First-principles data

crystal & symmetry & functional & result \\
\hline
C4H5N3O2 & P21/c & r2SCAN+rVV10 & hole mass (along a) 2.9 m_e; hole mass (along b) 36 m_e \\
layered Na$_{2}$Fe(PO$_{4}$)F & - & r2SCAN+U & hole mass (along a) 8.7 m_e; hole mass (along c) 28 m_e \\
CsPb$_{2}$MoF$_{8}$ & P-1, triclinic & r2SCAN+U & hole mass (at 2° from [110]) 19 m_e \\
CsCdPdBr$_{6}$ & C2, monoclinic & r2SCAN+rVV10 & hole mass (at 3° from a) 3.6 m_e; hole mass (along b) 16 m_e; hole mass (at 3° from the normal to the ab plane) 38 m_e \\
ordered Rb$_{0.5}$K$_{0.5}$ReO$_{4}$ & C2/m, monoclinic & DFT (r2SCAN) & hole mass (at 8° from the normal to the ab plane) 3.4 m_e; hole mass (along b) 8.5 m_e; hole mass (at 8° from a) 8.7 m_e \\
Pb$_{4}$PoS$_{3}$ & Amm2, orthorhombic & r2SCAN+rVV10 & hole mass (along a) 0.12 m_e; hole mass (along c) 0.15 m_e; hole mass (along b) 0.52 m_e \\
Rb$_{2}$ZrBr$_{2}$Cl$_{4}$ & I4/mmm, tetragonal & r2SCAN+rVV10 & hole mass (in the ab plane) 2.5 m_e; hole mass (along c) 0.97 m_e \\
AgBiS2 & R-3m & r2SCAN+rVV10 & hole mass (in the ab plane) 1.2 m_e; hole mass (along c) 1.1 m_e \\